First-principles data

trigonal Cd4Zn2S5Se [P3m1], Au incorporated on the Cd sublattice (AuCd) (site 1 of 4), 1 of 12 replaced
functional: LDA
remark: doubtful: the moment doesn't fit the electron count, so bands are partly filled on this k-mesh
total spin moment ms of the cell: 0.556 Bohr magnetons
largest atomic spin magnetic moment: 0.110 Bohr magnetons

InAl5As4Sb2 [P3m1], Sn substituting for Al (site 4 of 5), 1 in 20
functional: r2SCAN
remark: doubtful: the moment doesn't fit the electron count, so bands are partly filled on this k-mesh
total spin moment ms of the cell: 0.767 Bohr magnetons
largest atomic spin magnetic moment: 0.106 Bohr magnetons

cubic CsVN2 [Fd-3m], neutral vanadium vacancy (Vac(V)), cell size N_atoms = 32
functional: vdW-DF
remark: doubtful
total spin moment ms of the cell: 0.321 Bohr magnetons
largest atomic spin magnetic moment: 0.043 Bohr magnetons

B-niobia [C2/c], Zr incorporated on the Nb sublattice (ZrNb), 1 of 8 replaced
functional: PBEsol
remark: doubtful: the moment doesn't fit the electron count, so bands are partly filled on this k-mesh
total spin moment ms of the cell: 0.565 Bohr magnetons
largest atomic spin magnetic moment: 0.061 Bohr magnetons

rhombohedral ordered K0.5Na0.5PbBr3 [R3], Sb incorporated on the Pb sublattice (SbPb) (site 1 of 2), 1 of 6 replaced
functional: r2SCAN+rVV10
total spin moment ms of the cell: 1 Bohr magnetons
largest atomic spin magnetic moment: 0.460 Bohr magnetons

trigonal Ca2MnBr6 [P-31m], neutral Br vacancy (VBr), cell size N_atoms = 27
functional: r2SCAN+rVV10
total spin moment ms of the cell: 14 Bohr magnetons
largest atomic spin magnetic moment: 4.619 Bohr magnetons

orthorhombic sodium triniobate (NaNb3O8) [Pmmn], Hf incorporated on the Nb sublattice (HfNb) (4-fold site), 1 of 12 replaced
functional: r2SCAN+D3(BJ)
total spin moment ms of the cell: 1 Bohr magnetons
largest atomic spin magnetic moment: 0.394 Bohr magnetons

hexagonal cadmium(II) selenide, Fe incorporated on the Cd sublattice (FeCd), 1 of 18 replaced
functional: r2SCAN+rVV10
remark: doubtful: the moment doesn't fit the electron count, so bands are partly filled on this k-mesh
total spin moment ms of the cell: 4.115 Bohr magnetons
largest atomic spin magnetic moment: 3.482 Bohr magnetons

monoclinic yttrium(III) oxide, Pb incorporated on the Y sublattice (PbY) (site 2 of 3), 1 of 12 replaced
functional: PBEsol
remark: doubtful: the moment doesn't fit the electron count, so bands are partly filled on this k-mesh
total spin moment ms of the cell: 0.628 Bohr magnetons
largest atomic spin magnetic moment: 0.109 Bohr magnetons

wurtzite-stannite Cu2CdSiS4, Bi incorporated on the S sublattice (BiS) (site 1 of 3), 1 of 16 replaced
functional: r2SCAN
total spin moment ms of the cell: 1 Bohr magnetons
largest atomic spin magnetic moment: 0.193 Bohr magnetons

fergusonite YNbO4 [C2/c], In substituting for Nb, 1 in 4
functional: r2SCAN
total spin moment ms of the cell: 2 Bohr magnetons
largest atomic spin magnetic moment: 0.657 Bohr magnetons

phenacite-type germanium(IV) nitride, Mg incorporated on the Ge sublattice (MgGe), 1 of 12 replaced
functional: PBEsol
remark: doubtful: the moment doesn't fit the electron count, so bands are partly filled on this k-mesh
total spin moment ms of the cell: 1.835 Bohr magnetons
largest atomic spin magnetic moment: 0.345 Bohr magnetons

trigonal Hf2SnS4Se2 [P-3m1], P incorporated on the Se sublattice (PSe), 1 of 8 replaced
functional: r2SCAN+D3(BJ)
remark: doubtful: the moment doesn't fit the electron count, so bands are partly filled on this k-mesh
total spin moment ms of the cell: 0.778 Bohr magnetons
largest atomic spin magnetic moment: 0.212 Bohr magnetons

tetragonal Mg2AgInSe4 [I-42m], Au incorporated on the Mg sublattice (AuMg), 6.25% Au-doped
functional: PBEsol
remark: doubtful: the moment doesn't fit the electron count, so bands are partly filled on this k-mesh
total spin moment ms of the cell: 0.749 Bohr magnetons
largest atomic spin magnetic moment: 0.141 Bohr magnetons

trigonal Zn3S2Se [P31m], Sb incorporated on the Zn sublattice (SbZn) (next to 4 S), 5.56% Sb-doped
functional: MVS
total spin moment ms of the cell: 0.997 Bohr magnetons
largest atomic spin magnetic moment: 0.317 Bohr magnetons

monoclinic Ta3Nb3AsP5 [Cm], neutral Ta vacancy (VTa) (site 1 of 3), cell size N_atoms = 36
functional: r2SCAN
total spin moment ms of the cell: 1.017 Bohr magnetons
largest atomic spin magnetic moment: 0.107 Bohr magnetons

monoclinic LiMgCl2Br [P2_1/m], neutral Li vacancy (VLi), cell size N_atoms = 30
functional: vdW-DF-cx
total spin moment ms of the cell: 0.916 Bohr magnetons
largest atomic spin magnetic moment: 0.191 Bohr magnetons

Rb4PbBr6 [R-3c], Se substituting for Br, 8.33% Se
functional: PBEsol
total spin moment ms of the cell: 1 Bohr magnetons
largest atomic spin magnetic moment: 0.366 Bohr magnetons

SrZrAs2O8 [C2/m], Ge substituting for As, 1 in 6
functional: r2SCAN
total spin moment ms of the cell: 1 Bohr magnetons
largest atomic spin magnetic moment: 0.722 Bohr magnetons

enargite-type copper(I) tetrathiophosphate, I incorporated on the S sublattice (IS) (site 2 of 3), 3.12% I-doped
functional: PBEsol
total spin moment ms of the cell: 1 Bohr magnetons
largest atomic spin magnetic moment: 0.173 Bohr magnetons

ZrSnS3Se [Pmn21], neutral Zr interstitial, 24-atom cell
functional: r2SCAN+D3(BJ)
remark: doubtful
total spin moment ms of the cell: 0.444 Bohr magnetons
largest atomic spin magnetic moment: 0.062 Bohr magnetons

tetragonal ordered Ga0.4Al0.6N [I4/mmm], Zn incorporated on the Al sublattice (ZnAl) (site 1 of 2), 1 of 15 replaced
functional: PBEsol
remark: doubtful: the moment doesn't fit the electron count, so bands are partly filled on this k-mesh
total spin moment ms of the cell: 0.655 Bohr magnetons
largest atomic spin magnetic moment: 0.048 Bohr magnetons

cotunnite HfO2 [Pnma], W substituting for Hf, 1 in 8
functional: r2SCAN
total spin moment ms of the cell: 2 Bohr magnetons

monoclinic Mg6S5Se [C2/m], P incorporated on the S sublattice (PS) (site 2 of 3), 1 of 20 replaced
functional: DSH
total spin moment ms of the cell: 1 Bohr magnetons
largest atomic spin magnetic moment: 0.465 Bohr magnetons